First-principles data

Compound, Symmetry, Theory, Remark, ω_max(Γ) [1/cm]
In5P2As2Sb, Cm, DFT-PBEsol, without LO-TO splitting, 309
orthorhombic MnFe2Ga, "Immm, #71", DFT-PBEsol, without LO-TO splitting, 323
MgZnSi2O6, C2/c, rigid-ion Morse (force field), without LO-TO splitting, 1005
orthorhombic AgInHfS3, "Cmcm, #63", PET-OMat-S (machine-learned potential), without LO-TO splitting, 360